Computed values

Formula	Theory	Remark	Result
R-3m NaTmS2(0001) on Pn-3m SiC2N4(110)	r²SCAN+rVV10 with HSE06 band edges	4f levels left out	barrier height for holes going from NaTmS2 to SiC2N4 2.16 eV; barrier height for electrons going from SiC2N4 to NaTmS2 -0.236 eV
ZnO (0001)A/ZrSe2 (0001)	r²SCAN+rVV10 with HSE06 band edges	-	barrier height for holes going from ZnO to ZrSe2 -1.89 eV; barrier height for electrons going from ZrSe2 to ZnO -0.215 eV
ZnTe (100)/cubic GeTe (100), fit 2	r²SCAN+rVV10 with HSE06 band edges	-	barrier height for holes going from ZnTe to GeTe -0.534 eV; barrier height for electrons going from GeTe to ZnTe 1.22 eV
KH (100)/cubic CdS (110)	r²SCAN+rVV10 with HSE06 band edges	-	barrier height for holes going from KH to CdS -1.29 eV; barrier height for electrons going from CdS to KH 1.11 eV
hexagonal GaN (11-20)/Sr2Sn (100)	r²SCAN+rVV10 with HSE06 band edges	-	barrier height for holes going from GaN to Sr2Sn -2.09 eV; barrier height for electrons going from Sr2Sn to GaN 0.585 eV
Sr2SnS4 (010)/MgTiO3 (10-14)	r²SCAN+rVV10 with HSE06 band edges	-	barrier height for holes going from Sr2SnS4 to MgTiO3 2.41 eV; barrier height for electrons going from MgTiO3 to Sr2SnS4 0.732 eV
Ba2HfS4 (001)/LiI (100)	r²SCAN+rVV10 with HSE06 band edges	-	barrier height for holes going from Ba2HfS4 to LiI 0.722 eV; barrier height for electrons going from LiI to Ba2HfS4 -2.62 eV
BaHI (001)/BaNiO3 (11-20)	r²SCAN+rVV10 with HSE06 band edges	-	barrier height for holes going from BaHI to BaNiO3 2.32 eV; barrier height for electrons going from BaNiO3 to BaHI 2.62 eV
SrS (100)/PtS (101)	r²SCAN+rVV10 with HSE06 band edges	-	barrier height for holes going from SrS to PtS -1.49 eV; barrier height for electrons going from PtS to SrS 0.363 eV
LiF (100)/Bi2MoO6 (110)	r²SCAN+rVV10 with HSE06 band edges	-	barrier height for holes going from LiF to Bi2MoO6 -2.61 eV; barrier height for electrons going from Bi2MoO6 to LiF 6.19 eV
NaCl (100)/LaCuOS (102)	r²SCAN+rVV10 with HSE06 band edges	-	barrier height for holes going from NaCl to LaCuOS -3.31 eV; barrier height for electrons going from LaCuOS to NaCl 0.518 eV
BeO (10-10)/Mg2NF (001)	r²SCAN+rVV10 with HSE06 band edges	-	barrier height for holes going from BeO to Mg2NF -2.33 eV; barrier height for electrons going from Mg2NF to BeO 3.59 eV
NaCl (110)/CaPtF6 (01-12)	r²SCAN+rVV10 with HSE06 band edges	-	barrier height for holes going from NaCl to CaPtF6 0.487 eV; barrier height for electrons going from CaPtF6 to NaCl 2.53 eV
Ga3PO7 (11-20)/SiC (100) [F-43m]	r²SCAN+rVV10 with HSE06 band edges	-	barrier height for holes going from Ga3PO7 to SiC -2.67 eV; barrier height for electrons going from SiC to Ga3PO7 0.575 eV
P-43m Cu3TaS4(110) on R-3 SbI3(01-12)	r²SCAN+rVV10 with HSE06 band edges	-	barrier height for holes going from Cu3TaS4 to SbI3 0.728 eV; barrier height for electrons going from SbI3 to Cu3TaS4 1.39 eV
LaOBr (001)/Sr2PdO3 (001)	r²SCAN+rVV10 with HSE06 band edges	-	barrier height for holes going from LaOBr to Sr2PdO3 -3.54 eV; barrier height for electrons going from Sr2PdO3 to LaOBr -0.543 eV
CdF2 (111)/MnF2 (100)	r²SCAN+rVV10 with HSE06 band edges	-	barrier height for holes going from CdF2 to MnF2 -2.82 eV; barrier height for electrons going from MnF2 to CdF2 -2.42 eV
CaMg2Sb2 (0001)/Si (100)	r²SCAN+rVV10 with HSE06 band edges	-	barrier height for holes going from CaMg2Sb2 to Si 0.256 eV; barrier height for electrons going from Si to CaMg2Sb2 0.314 eV
NaBr (100)/InAs (100), fit 2	r²SCAN+rVV10 with HSE06 band edges	-	barrier height for holes going from NaBr to InAs -2.90 eV; barrier height for electrons going from InAs to NaBr 2.15 eV
trigonal La2O3 (01-11)/LuPO4 (100), fit 2	r²SCAN+rVV10 with HSE06 band edges	-	barrier height for holes going from La2O3 to LuPO4 1.62 eV; barrier height for electrons going from LuPO4 to La2O3 -1.40 eV
LaRhO3 (001)/tetragonal BaTiO3 (110)	r²SCAN+rVV10 with HSE06 band edges	-	barrier height for holes going from LaRhO3 to BaTiO3 1.36 eV; barrier height for electrons going from BaTiO3 to LaRhO3 0.224 eV
WSe2 (0001)/trigonal Pr2O3 (0001)	r²SCAN+rVV10 with HSE06 band edges	4f levels left out	barrier height for holes going from WSe2 to Pr2O3 1.42 eV; barrier height for electrons going from Pr2O3 to WSe2 -2.37 eV
InGaSb2 (001) [zincblende (100)]/Ge (100)	r²SCAN+rVV10 with HSE06 band edges	-	barrier height for holes going from InGaSb2 to Ge -0.137 eV; barrier height for electrons going from Ge to InGaSb2 -0.695 eV
YCuO2 (11-22)/PbS (100)	r²SCAN+rVV10 with HSE06 band edges	-	barrier height for holes going from YCuO2 to PbS -1.21 eV; barrier height for electrons going from PbS to YCuO2 2.28 eV
BiOBr (001)/AuI (001)	r²SCAN+rVV10 with HSE06 band edges	-	barrier height for holes going from BiOBr to AuI -2.54 eV; barrier height for electrons going from AuI to BiOBr -1.85 eV
cubic ZnS (110)/CuAlS2 (110)	r²SCAN+rVV10 with HSE06 band edges	-	barrier height for holes going from ZnS to CuAlS2 -0.645 eV; barrier height for electrons going from CuAlS2 to ZnS -0.377 eV
SbI3 (0001)/PbF2 (111)	r²SCAN+rVV10 with HSE06 band edges	-	barrier height for holes going from SbI3 to PbF2 1.07 eV; barrier height for electrons going from PbF2 to SbI3 -2.17 eV
CuCl (110)/rhombohedral LaAlO3 (11-20)	r²SCAN+rVV10 with HSE06 band edges	-	barrier height for holes going from CuCl to LaAlO3 2.13 eV; barrier height for electrons going from LaAlO3 to CuCl -0.751 eV
Fm-3m Na2Te(111) on Pnma SnS(100)	r²SCAN+rVV10 with HSE06 band edges	-	barrier height for holes going from Na2Te to SnS -0.366 eV; barrier height for electrons going from SnS to Na2Te 1.12 eV
SiO2 (001) [P41212]/tetragonal ZrO2 (100), fit 3	r²SCAN+rVV10 with HSE06 band edges	-	barrier height for holes going from SiO2 to ZrO2 -0.891 eV; barrier height for electrons going from ZrO2 to SiO2 0.972 eV
LiBr (100)/CsPbCl3 (100), fit 3	r²SCAN+rVV10 with HSE06 band edges	-	barrier height for holes going from LiBr to CsPbCl3 -1.26 eV; barrier height for electrons going from CsPbCl3 to LiBr 3.33 eV
HfSiO4 (101)/Si (110), fit 2	r²SCAN+rVV10 with HSE06 band edges	-	barrier height for holes going from HfSiO4 to Si -2.97 eV; barrier height for electrons going from Si to HfSiO4 3.21 eV